When the dissociation of adsorbed HCOOH into adsorbed HCOO and H on Ru(0001) at an EtCp precoverage of 1.9 nm⁻² (1.59 nm² surface supercell) is calculated with optB88-vdW//rev-vdW-DF2 (remark: the same calculation in rev-vdW-DF2 missed its lab check on clean surfaces' barriers; the clean surface's cell may differ in width), the difference in gas-referenced transition-state energy between the covered and clean surfaces (covered − clean) is -0.15 eV.
When the reaction of adsorbed HCOOH with adsorbed Cl to give adsorbed HCOO and adsorbed HCl on Mo(110) pre-covered with 8.0 Cl atoms per nm² (1.12 nm² surface supercell) is calculated with RPBE//rev-vdW-DF2 (remark: the barrier may be far too high, as the path may not begin at the reactant's lowest pose; the layer rearranges into a higher form than its reference, and a lower one may exist; it binds differently on the clean surface), the difference in gas-referenced transition-state energy between the covered and clean surfaces (covered − clean) is 2.25 eV.
We ran RPBE//rev-vdW-DF2 on the decomposition of surface-bound HCHO to surface-bound HCO and H on Ir(111) with 13.6 coadsorbed F atoms per nm² (1.03 nm² surface supercell) (remark: the clean surface's value is doubtful) and found that its difference in gas-referenced transition-state energy between the covered and clean surfaces (covered − clean) is 0.11 eV.
When the reaction Rh(acac)(cod)* → Rh(acac)* + cod* on Rh(111) precovered with 3.8 NH per nm² (1.57 nm² cell, acac: acetylacetonate, cod: 1,5-cyclooctadiene) is calculated with RPBE//rev-vdW-DF2 (remark: the clean surface's value is doubtful; DFT didn't follow the whole path), the difference in gas-referenced transition-state energy between the covered and clean surfaces (covered − clean) is 1.03 eV.
We ran rev-vdW-DF2 on the reaction SiH4* → SiH3* + H* on Ni/Si-terminated NiSi(111) precovered with 1.9 acac per nm² (1.54 nm² cell, acac: acetylacetonate) (remark: this method missed its lab check on clean surfaces' barriers; the clean surface's cell may differ in width; the clean surface's value is doubtful) and found that its difference in gas-referenced transition-state energy between the covered and clean surfaces (covered − clean) is -0.01 eV.
When the reaction Ni(Me-amd)2* → Ni(Me-amd)* + Me-amd* on Al/Ni-terminated NiAl(110) precovered with 4.9 CN per nm² (1.64 nm² cell, Me-amd: N,N'-dimethylacetamidinate) is calculated with rev-vdW-DF2 (remark: this method missed its lab check on clean surfaces' barriers; the saddle has no imaginary mode on a rigid slab; the barrier may be too low, as DFT didn't follow the whole path; it binds differently on the clean surface; the clean surface's cell may differ in width), the difference in gas-referenced transition-state energy between the covered and clean surfaces (covered − clean) is 0.16 eV.
When the elementary step H2* → 2 H* on the Si termination of tetragonal MoSi2(112) at a precoverage of 9.7 H nm⁻² (1.24 nm² surface supercell) is calculated with optB88-vdW//rev-vdW-DF2 (remark: the same calculation in rev-vdW-DF2 missed its lab check on clean surfaces' barriers; the barrier may be too high, as the path starts above the reactants' lowest state; the surface itself rearranges; the layer rearranges into a higher form than its reference, and a lower one may exist; DFT didn't follow the whole path; it binds differently on the clean surface), the difference in gas-referenced transition-state energy between the covered and clean surfaces (covered − clean) is 0.57 eV.
When the reaction AlH3(N(CH3)3)* → AlH3* + N(CH3)3* on Al-terminated θ-CuAl2(001) precovered with 2.2 acac per nm² (1.83 nm² cell, acac: acetylacetonate) is calculated with RPBE//rev-vdW-DF2 (remark: the layer has a lower arrangement that the search missed; the surface itself rearranges; the layer rearranges into a higher form than its reference, and a lower one may exist; only an estimate, as no saddle converged; the clean surface's cell may differ in width), the difference in gas-referenced transition-state energy between the covered and clean surfaces (covered − clean) is 1.24 eV.
When TiF4* → TiF3* + F* on Si-terminated C54-TiSi2(111) with 17.6 Ti/nm² preadsorbed (1.36 nm² surface supercell) is calculated with RPBE//rev-vdW-DF2 (remark: the saddle has no imaginary mode on a rigid slab; it binds differently on the clean surface), the difference in gas-referenced transition-state energy between the covered and clean surfaces (covered − clean) is -3.94 eV.
We ran r2SCAN+rVV10//rev-vdW-DF2 on the reaction CH* → C* + H* on Al/Sc-terminated Al3Sc(111) precovered with 14.6 N per nm² (1.16 nm² surface supercell) (remark: the same calculation in rev-vdW-DF2 missed its lab check on clean surfaces' barriers; the layer has a lower arrangement that the search missed; the barrier may be too high, as the path starts above the reactants' lowest state; the surface itself rearranges; counts from the reactant's rearranged layer; may include a further rebuilding of the surface) and found that its difference in gas-referenced transition-state energy between the covered and clean surfaces (covered − clean) is -0.12 eV.